| crystal | symmetry | system | theory | remark | ⁶¹Ni isotropic hyperfine coupling constant a_iso [MHz] |
|---|---|---|---|---|---|
| monoclinic ZrO2 | P21/c | Ni on Zr's site, charge +2, spin 1, about C1 symmetry, nucleus: Ni with 6 O at 1.84 to 2.00 Å, part of the defect, 1.92 Å from the atom with the most spin | DD-PBE0 on HSE06 geometries | transition-metal guests' couplings missed their lab check; a lower, rearranged state exists; much of the isotropic part may be the PAW potential's error; the orbital term is left out, and may be large | 8.79 |